DFT results

a-SiO2 with 4.1 surface OH sites per nm², band of the bend of OH bonded to Si (mixed with the Si-O stretch of OH bonded to Si; motion of the slab's own bonds; the 3rd highest in wavenumber of 3 such; one mode per cell) at the reacting site before the step O-H* + Si(nPr)(OMe)3 → O-Si(nPr)(OMe)2* + MeOH, simulation cell of 1.5 nm² by r2SCAN+rVV10 (remark: such values missed their lab check in r2SCAN+rVV10; one small patch, and a learned potential made the glass; less sure, as it couples to atoms that were held) -> vibrational frequency in the harmonic approximation 830 cm^-1
amorphous InGaZnO4, O atom (bonded to 2 In and 2 Zn; 3.81 Å from the defect) at interstitial H (charge -1; as a hydroxyl; nearest metals In at 2.5 Å, Ga at 2.6 Å, Ga at 2.7 Å, In at 2.8 Å and Ga at 2.9 Å) by LAK on r2SCAN geometries (remark: such values missed their lab check; a learned potential made the glass; metals trap two of the electrons, and in HSE06 such forms are almost never as stable as charge +1) -> ¹⁷O quadrupolar coupling constant C_Q -3.21 MHz
atomic B adlayer on Ru(10-11), A = 0.93 nm² by RPBE//rev-vdW-DF2 (remark: lies above a mixture of thinner and denser layers in rev-vdW-DF2) -> average formation energy per adsorbate at a coverage of 9.7 nm⁻², relative to gas-phase BH3 and H2 -1.38 eV
fluorinated (001) surface of monoclinic HfO2, with 7.6 bridging F per nm², after adsorbing 5.7 HF per nm², cell area 1.05 nm² by r2SCAN+rVV10 (remark: a rebuilt layer, which a real surface needn't reach; the starting surface has a lower form) -> mean atoms-in-molecules (AIM) charge by Bader partitioning for added H with O coordination number 1 0.65 e, mean H-O bond length for added hydrogen bonded to 1 O 0.972 Å